First-principles data

formula; symmetry; case; method; linear thermal expansivity α averaged over 300–800 K in MD with a foundation potential [×10⁻⁶ K⁻¹]
lithium rhodium zirconium sulfide LiRhZr2S6; R-3; temperature: 800; PET-MAD; 24.7
beta-tridymite-type beryllium fluoride; P63/mmc; temperature: 800; PET-MAD; 9.3